Calculations on PtRuY2C [P4/mmm] with r²SCAN yield a principal EFG component Vzz at the C site of -3.54 ×10²¹ V/m² and a (Vxx − Vyy)/Vzz at the C site of 0.00. With r²SCAN, we obtain for Ni12Cr3Ti [P4/mmm] a principal EFG component Vzz at the Ti site of -0.10 ×10²¹ V/m², a (Vxx − Vyy)/Vzz at the Ti site of 0.00, a Ti NQCC (absolute value) of 0.618 MHz and a highest Ti NQR frequency of 0.133 MHz. With r²SCAN, we obtain for Ga2RhCa3 [Pnma] a principal EFG component Vzz at the Rh site of -3.73 ×10²¹ V/m² and a (Vxx − Vyy)/Vzz at the Rh site of 0.83. Calculations on InMo2Ti3 [P4/mmm] with r²SCAN yield a principal EFG component Vzz at the Mo site of 5.19 ×10²¹ V/m², a (Vxx − Vyy)/Vzz at the Mo site of 0.00, a Mo NQCC (absolute value) of 2.76 MHz, a highest Mo NQR frequency of 0.828 MHz, a principal EFG component Vzz at the In site of -9.86 ×10²¹ V/m² and a (Vxx − Vyy)/Vzz at the In site of 0.00.